Calculated properties

According to r2SCAN meta-GGA, Ca solute atom at an Ru lattice site near the I2 SF on (0001) of ruthenium in P6₃/mmc, No. 194 has a Bader charge of Ca at the site nearest the fault plane of 1.18 e, a nearest-neighbour distance of Ca at the site closest to the fault plane of 2.778 angstrom, a calcium Bader net charge away from the fault (bulk-like site) of 1.14 e, a nearest-neighbor distance of Ca far from the fault of 2.743 angstrom and a V_rel (far from the fault) of 8.0 Å³.